Relaxed structures from a DFT study of Co(CO)4 adsorbed on Al/Co-terminated CoAl(110) precovered with 17.6 Co per nm²

They can include metastable forms and reference structures, such as a clean host or a free molecule. Learned potentials proposed many of the starting structures, and made any amorphous part.

A slab (Al32C4Co49O4, net moment 29.6 μB), relaxed in rev-vdW-DF2 with the first 32 atoms held:
89
Lattice="9.8332 0 0 -3.2777 9.2708 0 0 0 25" pbc="T T F"
Al 0 0 6
Co 2.458 0 6
Al 4.917 0 6
Co 7.375 0 6
Co -0.819 2.318 6
Al 1.639 2.318 6
Co 4.097 2.318 6
Al 6.555 2.318 6
Al -1.639 4.635 6
Co 0.819 4.635 6
Al 3.278 4.635 6
Co 5.736 4.635 6
Co -2.458 6.953 6
Al 0 6.953 6
Co 2.458 6.953 6
Al 4.917 6.953 6
Co 0.819 1.159 8.007
Al 3.278 1.159 8.007
Co 5.736 1.159 8.007
Al 8.194 1.159 8.007
Al 0 3.477 8.007
Co 2.458 3.477 8.007
Al 4.917 3.477 8.007
Co 7.375 3.477 8.007
Co -0.819 5.794 8.007
Al 1.639 5.794 8.007
Co 4.097 5.794 8.007
Al 6.555 5.794 8.007
Al -1.639 8.112 8.007
Co 0.819 8.112 8.007
Al 3.278 8.112 8.007
Co 5.736 8.112 8.007
Co 2.46 -0.001 10.019
Al 4.925 0.008 10.026
Co 7.381 0.008 10.038
Al 1.649 2.314 9.986
Co 4.106 2.31 10.023
Co 9.011 2.309 10.019
Co 0.824 4.639 9.979
Al 3.294 4.629 9.987
Co 5.741 4.636 10.022
Al 8.189 4.641 10.002
Co 2.453 6.948 9.987
Al -0.019 6.954 9.995
Al 4.92 6.96 10.029
Co 7.363 6.955 10.031
Al 6.545 9.267 10.043
Al 6.562 2.309 10.051
Co 0.862 1.214 11.995
Al 4.957 3.426 12.043
Al 0.032 3.523 11.959
Co 2.491 3.474 11.998
Co 7.428 3.529 12.041
Co -0.846 5.803 12.042
Al 1.63 5.785 11.96
Co 4.09 5.753 12.013
Co 0.786 8.085 11.996
Al 3.246 8.062 12.004
Al 3.313 1.148 12.077
Co 5.754 1.116 12.128
Al 6.544 5.815 12.096
Al -1.691 8.125 12.056
Co 5.696 8.111 12.12
Al 8.207 1.18 12.162
Co 0.865 4.708 13.942
Co 2.319 0.029 13.998
Co -0.009 0.297 14.02
Co 1.783 2.38 13.953
Co -0.557 2.556 14.024
Co 5.71 4.542 13.989
Co 3.29 4.561 13.962
Co 2.378 6.853 13.955
Co -0.086 6.979 13.962
Co 1.411 9.012 14.038
Co 3.944 9.075 14.032
Co 4.209 2.292 14.119
Co 6.812 2.468 14.072
Co -1.644 4.793 14.086
Co 4.742 6.705 14.054
Co 7.29 7.043 14.133
C 6.237 1.013 15.138
C 5.437 8.669 15.2
O 5.026 1.012 15.583
C 8.307 3.051 15.562
O 5.804 7.5 15.606
Co 8.049 1.176 15.747
O 8.226 4.119 16.16
C 8.06 1.075 17.501
O 8.039 1.013 18.65

A slab (Al32C4Co49O4, net moment 30.7 μB), relaxed in rev-vdW-DF2 with the first 32 atoms held:
89
Lattice="9.8332 0 0 -3.2777 9.2708 0 0 0 25" pbc="T T F"
Al 0 0 6
Co 2.458 0 6
Al 4.917 0 6
Co 7.375 0 6
Co -0.819 2.318 6
Al 1.639 2.318 6
Co 4.097 2.318 6
Al 6.555 2.318 6
Al -1.639 4.635 6
Co 0.819 4.635 6
Al 3.278 4.635 6
Co 5.736 4.635 6
Co -2.458 6.953 6
Al 0 6.953 6
Co 2.458 6.953 6
Al 4.917 6.953 6
Co 0.819 1.159 8.007
Al 3.278 1.159 8.007
Co 5.736 1.159 8.007
Al 8.194 1.159 8.007
Al 0 3.477 8.007
Co 2.458 3.477 8.007
Al 4.917 3.477 8.007
Co 7.375 3.477 8.007
Co -0.819 5.794 8.007
Al 1.639 5.794 8.007
Co 4.097 5.794 8.007
Al 6.555 5.794 8.007
Al -1.639 8.112 8.007
Co 0.819 8.112 8.007
Al 3.278 8.112 8.007
Co 5.736 8.112 8.007
Co 2.461 -0.001 10.019
Co 7.373 0.001 10.03
Al 1.642 2.322 9.988
Co 4.104 2.309 10.017
Al 6.563 2.319 10.007
Co 9.013 2.315 10.012
Co 0.813 4.645 10.017
Al 3.274 4.632 9.989
Co 5.737 4.639 10.012
Al 8.186 4.635 10.006
Co -2.457 6.952 10.03
Al -0.001 6.962 10.017
Co 2.456 6.954 10.02
Al 4.921 6.963 10.019
Al 1.64 9.262 10.017
Al 6.55 9.261 10.019
Co 0.842 1.179 11.986
Al 3.284 1.155 12.045
Co 5.761 1.154 12.037
Al -0.004 3.479 12.008
Co 2.458 3.478 12.01
Al 4.921 3.476 12.01
Co 7.375 3.477 12.044
Co -0.845 5.8 12.035
Al 1.632 5.8 12.046
Co 4.075 5.775 11.988
Al 8.212 1.144 12.068
Al 6.537 5.81 12.066
Al -1.652 8.128 12.068
Co 0.818 8.112 12.067
Al 3.289 8.096 12.068
Co 5.736 8.113 12.086
Co 1.661 2.339 13.943
Co 3.252 4.617 13.944
Co 4.94 0.113 13.971
Co 0.055 0.218 13.993
Co 6.584 2.292 13.983
Co -0.842 2.395 13.992
Co 4.106 2.369 13.993
Co 0.807 4.587 13.992
Co 5.755 4.566 13.994
Co 8.161 4.668 13.983
Co 4.86 6.742 13.994
Co -0.032 6.842 13.971
Co -2.475 7.029 14.119
Co 2.338 7.017 14.065
Co -0.709 9.212 14.064
Co 4.102 9.2 14.116
C 3.891 7.674 15.395
C -2.254 8.538 15.395
Co 5.728 8.133 15.824
O 2.895 7.289 16.028
O -1.257 8.922 16.029
C 8.733 0.249 16.894
C 5.985 6.826 16.996
O 8.556 1.127 17.615
O 6.154 5.999 17.777

A slab (Al32C4Co49O4, net moment 29.6 μB), relaxed in rev-vdW-DF2 with the first 32 atoms held:
89
Lattice="9.8332 0 0 -3.2777 9.2708 0 0 0 25" pbc="T T F"
Al 0 0 6
Co 2.458 0 6
Al 4.917 0 6
Co 7.375 0 6
Co -0.819 2.318 6
Al 1.639 2.318 6
Co 4.097 2.318 6
Al 6.555 2.318 6
Al -1.639 4.635 6
Co 0.819 4.635 6
Al 3.278 4.635 6
Co 5.736 4.635 6
Co -2.458 6.953 6
Al 0 6.953 6
Co 2.458 6.953 6
Al 4.917 6.953 6
Co 0.819 1.159 8.007
Al 3.278 1.159 8.007
Co 5.736 1.159 8.007
Al 8.194 1.159 8.007
Al 0 3.477 8.007
Co 2.458 3.477 8.007
Al 4.917 3.477 8.007
Co 7.375 3.477 8.007
Co -0.819 5.794 8.007
Al 1.639 5.794 8.007
Co 4.097 5.794 8.007
Al 6.555 5.794 8.007
Al -1.639 8.112 8.007
Co 0.819 8.112 8.007
Al 3.278 8.112 8.007
Co 5.736 8.112 8.007
Co -0.815 2.321 9.979
Al 1.655 2.312 9.988
Co 4.102 2.319 10.023
Al 6.55 2.324 10.001
Co 0.813 4.631 9.987
Al 3.28 4.642 10.029
Co 5.723 4.637 10.031
Al 8.175 4.636 9.995
Al 4.906 6.95 10.042
Co -2.457 6.953 10.019
Al 0.008 6.961 10.025
Co 2.463 6.961 10.037
Al -3.268 9.267 9.987
Co -0.811 9.264 10.024
Co 4.094 9.263 10.019
Al 1.645 9.263 10.051
Al 3.318 1.109 12.044
Co 0.852 1.156 11.999
Co 5.788 1.213 12.041
Al 8.226 1.206 11.959
Co 2.45 3.436 12.014
Al -0.01 3.467 11.961
Co 7.348 3.485 12.041
Al 1.606 5.744 12.004
Co -0.854 5.767 11.996
Co 5.777 8.167 11.995
Al 4.905 3.498 12.096
Co 4.056 5.794 12.12
Al 6.503 5.808 12.056
Al -1.606 8.101 12.076
Co 0.835 8.07 12.128
Al 3.288 8.134 12.161
Co -0.778 2.393 13.942
Co 0.137 0.064 13.953
Co 7.629 0.241 14.025
Co 1.648 2.247 13.962
Co 4.068 2.229 13.989
Co 0.736 4.538 13.954
Co 8.104 4.663 13.962
Co -0.232 6.696 14.038
Co 2.3 6.76 14.031
Co 7.23 6.985 13.998
Co 4.902 7.254 14.021
Co 5.166 0.152 14.069
Co 6.547 2.479 14.086
Co 3.1 4.392 14.054
Co 5.647 4.729 14.134
Co -0.715 9.247 14.117
C 1.314 7.969 15.135
C 3.793 6.356 15.202
C 6.665 0.736 15.565
O 4.159 5.186 15.607
O 0.102 7.969 15.581
Co 3.124 8.133 15.749
O 6.582 1.805 16.16
C 3.109 8.031 17.502
O 3.066 7.969 18.65

A slab (Al32C4Co49O4, net moment 30 μB), relaxed in rev-vdW-DF2 with the first 32 atoms held:
89
Lattice="9.8332 0 0 -3.2777 9.2708 0 0 0 25" pbc="T T F"
Al 0 0 6
Co 2.458 0 6
Al 4.917 0 6
Co 7.375 0 6
Co -0.819 2.318 6
Al 1.639 2.318 6
Co 4.097 2.318 6
Al 6.555 2.318 6
Al -1.639 4.635 6
Co 0.819 4.635 6
Al 3.278 4.635 6
Co 5.736 4.635 6
Co -2.458 6.953 6
Al 0 6.953 6
Co 2.458 6.953 6
Al 4.917 6.953 6
Co 0.819 1.159 8.007
Al 3.278 1.159 8.007
Co 5.736 1.159 8.007
Al 8.194 1.159 8.007
Al 0 3.477 8.007
Co 2.458 3.477 8.007
Al 4.917 3.477 8.007
Co 7.375 3.477 8.007
Co -0.819 5.794 8.007
Al 1.639 5.794 8.007
Co 4.097 5.794 8.007
Al 6.555 5.794 8.007
Al -1.639 8.112 8.007
Co 0.819 8.112 8.007
Al 3.278 8.112 8.007
Co 5.736 8.112 8.007
Co -0.812 2.306 10.027
Al 1.646 2.319 10.004
Co 4.097 2.319 10.006
Al 6.565 2.323 9.986
Co 0.82 4.636 10.013
Al 3.27 4.635 10.007
Co 5.731 4.645 10.018
Al 8.193 4.627 9.989
Al 0.009 6.96 10.015
Co 2.464 6.952 10.036
Al 4.917 6.964 10.018
Co 7.374 6.953 10.018
Co -0.824 9.268 10.021
Al 1.635 9.256 10.013
Co 4.099 9.27 10.027
Al 6.554 9.26 10.017
Al 3.3 1.138 12.028
Co 0.844 1.15 12.026
Co 5.743 1.188 11.964
Al 0.018 3.481 12.032
Co 2.46 3.473 12.043
Al 4.92 3.481 12.013
Co 7.385 3.467 12.017
Co -0.835 5.774 11.975
Co 4.075 5.806 12.032
Al 6.559 5.794 12.043
Al 8.192 1.133 12.072
Al 1.62 5.796 12.073
Al -1.617 8.091 12.068
Co 0.823 8.095 12.076
Al 3.269 8.139 12.098
Co 5.746 8.108 12.071
Co 6.611 2.286 13.933
Co -1.607 4.601 13.931
Co 0.076 0.089 13.976
Co 5.047 0.17 13.964
Co 1.703 2.23 13.974
Co -0.774 2.333 13.991
Co 4.111 2.311 13.972
Co 3.4 4.589 13.965
Co 5.814 4.553 14
Co -0.088 6.75 14.004
Co 4.931 6.826 13.972
Co 0.959 4.511 14.074
Co 2.484 6.864 14.115
Co 7.311 6.989 14.076
Co 4.302 9.121 14.139
Co -0.734 9.206 14.093
C 1.193 6.171 15.438
C -0.993 7.86 15.443
C 2.561 8.882 15.552
Co 0.908 8.003 15.759
O -2.001 7.454 16.04
O 1.117 5.106 16.064
O 3.62 9.176 16.096
C 0.859 8.078 17.517
O 0.829 8.107 18.666

A slab (Al32C4Co49O4, net moment 29.6 μB), relaxed in rev-vdW-DF2 with the first 32 atoms held:
89
Lattice="9.8332 0 0 -3.2777 9.2708 0 0 0 25" pbc="T T F"
Al 0 0 6
Co 2.458 0 6
Al 4.917 0 6
Co 7.375 0 6
Co -0.819 2.318 6
Al 1.639 2.318 6
Co 4.097 2.318 6
Al 6.555 2.318 6
Al -1.639 4.635 6
Co 0.819 4.635 6
Al 3.278 4.635 6
Co 5.736 4.635 6
Co -2.458 6.953 6
Al 0 6.953 6
Co 2.458 6.953 6
Al 4.917 6.953 6
Co 0.819 1.159 8.007
Al 3.278 1.159 8.007
Co 5.736 1.159 8.007
Al 8.194 1.159 8.007
Al 0 3.477 8.007
Co 2.458 3.477 8.007
Al 4.917 3.477 8.007
Co 7.375 3.477 8.007
Co -0.819 5.794 8.007
Al 1.639 5.794 8.007
Co 4.097 5.794 8.007
Al 6.555 5.794 8.007
Al -1.639 8.112 8.007
Co 0.819 8.112 8.007
Al 3.278 8.112 8.007
Co 5.736 8.112 8.007
Co 2.449 0.01 9.995
Co 7.378 0.004 10.014
Al 1.631 2.333 10.015
Co 4.094 2.313 9.988
Al 6.567 2.327 10.02
Co 9.013 2.315 10.038
Co 0.818 4.638 10.017
Al 3.283 4.637 10.016
Co 5.745 4.644 10.025
Al 8.189 4.629 10.049
Co 2.463 6.946 10
Al 4.925 6.946 10.03
Co 7.37 6.942 10.024
Al 0.002 6.957 9.993
Al 1.637 9.26 9.989
Al 6.546 9.267 10.021
Co 5.719 1.136 11.983
Al 3.272 1.162 11.977
Al 4.902 3.449 11.981
Al 1.658 5.804 12.027
Co -0.786 5.86 12.021
Al -1.625 8.141 11.992
Co 0.819 8.102 12.023
Al 3.291 8.093 11.988
Al 8.177 1.147 12.095
Co 0.805 1.187 12.051
Co 7.358 3.441 12.116
Al -0.033 3.509 12.065
Co 2.462 3.499 12.061
Co 4.116 5.773 12.08
Co 5.746 8.099 12.059
Al 6.575 5.768 12.154
Co 2.492 0.07 13.942
Co 4.089 2.261 13.934
Co 1.669 9.238 13.944
Co -0.004 0.064 13.976
Co 1.637 2.33 13.978
Co 5.776 4.285 14.025
Co 0.908 4.626 13.981
Co -1.463 4.864 14.047
Co 2.516 6.98 13.969
Co -2.421 7.179 14.02
Co 4.191 8.981 14.017
Co 6.462 1.898 14.057
Co -0.774 2.337 14.096
Co 3.292 4.603 14.076
Co 5.034 6.761 14.127
Co 0.123 7.008 14.065
C 7.243 3.796 15.123
C 4.833 5.371 15.457
C -1.504 6.547 15.537
O 7.629 2.639 15.554
Co 6.761 5.524 15.772
O 3.833 4.993 16.079
O -0.477 6.907 16.106
C 6.789 5.396 17.524
O 6.822 5.286 18.668

A slab (Al32C4Co49O4, net moment 29.6 μB), relaxed in rev-vdW-DF2 with the first 32 atoms held:
89
Lattice="9.8332 0 0 -3.2777 9.2708 0 0 0 25" pbc="T T F"
Al 0 0 6
Co 2.458 0 6
Al 4.917 0 6
Co 7.375 0 6
Co -0.819 2.318 6
Al 1.639 2.318 6
Co 4.097 2.318 6
Al 6.555 2.318 6
Al -1.639 4.635 6
Co 0.819 4.635 6
Al 3.278 4.635 6
Co 5.736 4.635 6
Co -2.458 6.953 6
Al 0 6.953 6
Co 2.458 6.953 6
Al 4.917 6.953 6
Co 0.819 1.159 8.007
Al 3.278 1.159 8.007
Co 5.736 1.159 8.007
Al 8.194 1.159 8.007
Al 0 3.477 8.007
Co 2.458 3.477 8.007
Al 4.917 3.477 8.007
Co 7.375 3.477 8.007
Co -0.819 5.794 8.007
Al 1.639 5.794 8.007
Co 4.097 5.794 8.007
Al 6.555 5.794 8.007
Al -1.639 8.112 8.007
Co 0.819 8.112 8.007
Al 3.278 8.112 8.007
Co 5.736 8.112 8.007
Al 0.006 0.001 10.012
Co 2.456 0 10.009
Al 4.927 0.003 9.985
Co -0.818 2.317 10.026
Al 1.629 2.316 10.013
Co 4.089 2.323 10.008
Al 6.556 2.307 9.984
Al -1.626 4.642 10.014
Co 0.823 4.632 10.046
Al 3.276 4.646 10.012
Co 5.735 4.638 10.008
Al -0.002 6.939 10.014
Al 4.918 6.947 10.012
Co -2.459 6.954 10.015
Co 2.46 6.952 10.025
Co 4.107 9.264 10.03
Co 5.755 1.146 12.012
Al 3.289 1.163 12.008
Co 2.441 3.488 12.031
Al 4.915 3.464 12.008
Co 7.345 3.461 11.961
Al 6.594 5.785 12.049
Co 0.825 8.144 11.963
Co 5.751 8.101 12.029
Co 0.826 1.141 12.059
Al 8.224 1.171 12.067
Al -0.026 3.462 12.111
Co -0.808 5.786 12.07
Al 1.645 5.823 12.106
Co 4.117 5.794 12.057
Al -1.617 8.078 12.05
Al 3.277 8.081 12.064
Co 6.654 2.233 13.929
Co 1.751 9.206 13.93
Co 4.231 2.223 13.99
Co 1.797 2.271 13.964
Co 8.147 4.388 13.96
Co 3.378 4.5 13.963
Co 5.786 4.556 13.968
Co 5.064 6.891 13.986
Co 0.208 7.076 13.96
Co -3.17 9.151 13.986
Co 4.2 9.196 13.995
Co -0.728 9.251 13.97
Co 0.913 4.581 14.092
Co -2.281 6.826 14.136
Co -0.569 2.096 14.174
Co 2.747 6.793 14.168
C 0.985 6.416 15.539
C -0.853 3.874 15.557
Co -0.677 5.683 15.766
C 7.065 7.168 15.783
O -0.741 2.774 16.1
O 2.055 6.691 16.089
O 6.652 7.459 16.834
C -0.689 5.71 17.525
O -0.667 5.704 18.675
